DFT results

We ran PBEsol+DMFT on cubic HfPtRhIn [F-43m] and found that its largest lasting moment of a d shell in the paramagnet is 0.099 μB, its largest instantaneous moment of a d shell is 1.177 μB and its mass enhancement of the quasiparticles is 1.074.

When Cd2Fe3Si [R-3m] is calculated with PBEsol+DMFT, the largest lasting moment of a d shell in the paramagnet is 1.884 μB, the largest instantaneous moment of a d shell is 2.330 μB and the mass enhancement of the quasiparticles is 5.099.

We ran PBEsol+DMFT on MoSi [P213] and found that its largest lasting moment of a d shell in the paramagnet is 0.138 μB, its largest instantaneous moment of a d shell is 1.744 μB and its mass enhancement of the quasiparticles is 1.122.

We ran PBEsol+DMFT on tetragonal ZnNi2Si2 [I4/mmm] and found that its largest lasting moment of a d shell in the paramagnet is 0.028 μB, its largest instantaneous moment of a d shell is 0.958 μB and its mass enhancement of the quasiparticles is 1.121.

We ran PBEsol+DMFT on cubic MnRhPtSn [F-43m] and found that its largest lasting moment of a d shell in the paramagnet is 3.921 μB and its largest instantaneous moment of a d shell is 4.016 μB.

When Fe2AlGe [Fm-3m] is calculated with PBEsol+DMFT, the largest lasting moment of a d shell in the paramagnet is 0.258 μB, the largest instantaneous moment of a d shell is 1.637 μB and the mass enhancement of the quasiparticles is 1.425.

When cubic VPt2Al [Fm-3m] is calculated with PBEsol+DMFT, the largest lasting moment of a d shell in the paramagnet is 2.022 μB and the largest instantaneous moment of a d shell is 2.556 μB.

We ran PBEsol+DMFT on tetragonal VCuGa2 [P4/mmm] and found that its largest lasting moment of a d shell in the paramagnet is 0.281 μB, its largest instantaneous moment of a d shell is 1.914 μB and its mass enhancement of the quasiparticles is 1.301.